HSE06 on r2SCAN geometries run on am-InGaZnO4, In atom (bonded to 5 O; 3.63 Å from the defect) at interstitial H (charge -1; as H on metal; nearest metals Ga at 1.6 Å, In at 2.5 Å, In at 2.8 Å, In at 3.1 Å and Ga at 3.2 Å) (remark: such values missed their lab check, which had only other elements; a learned potential made the glass; usually not the lowest form at this charge) finished: QCC C_Q for In-115 = -106 MHz
LAK on r2SCAN geometries run on amorphous In-Zn mixed oxide with a molar In-to-Zn ratio of 2:1, In atom (bonded to 6 O; 2.92 Å from the defect) at an O vacancy holding two H (charge +2; as one H on metal and a hydroxyl; the missing O was bonded to 4 In; nearest metals In at 2.1 Å, In at 2.2 Å, In at 2.7 Å, In at 3.1 Å and In at 3.5 Å) (remark: such values missed their lab check, which had only other elements; a learned potential made the glass) finished: QCC C_Q for In-115 = -210 MHz
HSE06 on r2SCAN geometries run on amorphous In-Ga oxide (In:Ga = 3:1), In atom (bonded to 5 O at 2.02 to 2.35 Å), defect-free, quenched sample 1 (remark: such values missed their lab check, which had only other elements; a learned potential made the glass) finished: QCC C_Q for In-115 = -213 MHz
r²SCAN run on amorphous In-Ga-Zn oxide (In:Ga:Zn = 4:2:3), In atom (bonded to 5 O; 3.80 Å from the defect) at interstitial H (charge -1; as a hydroxyl; nearest metals Zn at 2.4 Å, Zn at 2.4 Å, Ga at 2.5 Å, Zn at 2.6 Å and Ga at 2.8 Å) (remark: such values missed their lab check, which had only other elements; a learned potential made the glass; it may ionize in a larger cell; metals trap two of the electrons, and in HSE06 such forms are almost never as stable as charge +1) finished: QCC C_Q for In-115 = 86 MHz, quadrupole asymmetry parameter η = 0.65